First-principles data

crystal & system & method & remark & electronic energy of INT3 (adduct) relative to the separated reactants [kJ mol⁻¹] & ΔE_elec of TS4 (Si–N cleavage) vs. separated reactants [kJ mol⁻¹] & E_elec(PC) rel. to isolated reactants [kJ mol⁻¹] \\
\hline
cleavage of the Si–N bond of the silicon nitride cluster model SiF3-N(SiH3)2 by HF in aqueous solution & associative attack at 1 molar etchant, with 4 more water molecules included explicitly & ωB97M-V/SMD//B3LYP-D4 & this method missed its lab check & -110.3 & -86.7 & -97.0 \\